La₃Zn₄Sn₂ (C2/m) / r2SCAN / average Bader volume of La 24.4 Å3 / average Bader volume of Zn 21.8 Å3 / average Bader volume of Sn 34.0 Å3
U₃HfSb₅ (P6₃/mcm) / r2SCAN+rVV10 / average Bader volume of U 22.7 Å3 / average Bader volume of Hf 16.0 Å3 / average Bader volume of Sb 29.7 Å3
Sc₆Zn₂Ga (Immm) / r2SCAN / average Bader volume of Sc 16.2 Å3 / average Bader volume of Zn 27.7 Å3 / average Bader volume of Ga 37.1 Å3
RbCoNpN₃ (P1̄) / r2SCAN / average Bader volume of Rb 26.6 Å3 / average Bader volume of Co 10.4 Å3 / average Bader volume of Np 17.1 Å3 / average Bader volume of N 16.2 Å3
Ta₄OTe₉I₄ (C2/c) / r2SCAN+rVV10 / average Bader volume of Ta 14.8 Å3 / average Bader volume of O 9.6 Å3 / average Bader volume of Te 36.1 Å3 / average Bader volume of I 46.4 Å3
ScHf₄Zn₅ (P4/mmm) / r2SCAN / average Bader volume of Sc 12.0 Å3 / average Bader volume of Hf 16.8 Å3 / average Bader volume of Zn 19.7 Å3
EuPd₃S₄ (Pm3̄n) / r2SCAN / average Bader volume of Eu 17.0 Å3 / average Bader volume of Pd 18.3 Å3 / average Bader volume of S 19.8 Å3
Ca₂Ni₂Sn (C2/c) / r2SCAN / average Bader volume of Ca 14.4 Å3 / average Bader volume of Ni 21.8 Å3 / average Bader volume of Sn 30.9 Å3
fluorite ThO₂ / r2SCAN / average Bader volume of Th 17.2 Å3 / average Bader volume of O 13.4 Å3
YHfZr₂P₄ (P2/m) / r2SCAN / average Bader volume of Y 14.0 Å3 / average Bader volume of Hf 13.8 Å3 / average Bader volume of Zr 13.8 Å3 / average Bader volume of P 24.7 Å3
Sr₁₀MnRu₄O₂₀ (I4/mmm) / r2SCAN+U / average Bader volume of Sr 16.2 Å3 / average Bader volume of Mn 6.8 Å3 / average Bader volume of Ru 10.1 Å3 / average Bader volume of O 13.3 Å3
C12H14Cu3I3N4S (P-1) / r2SCAN+rVV10 / average Bader volume of Cu 14.4 Å3 / average Bader volume of C 9.3 Å3 / average Bader volume of N 13.7 Å3 / average Bader volume of H 6.6 Å3 / average Bader volume of S 22.4 Å3 / average Bader volume of I 45.0 Å3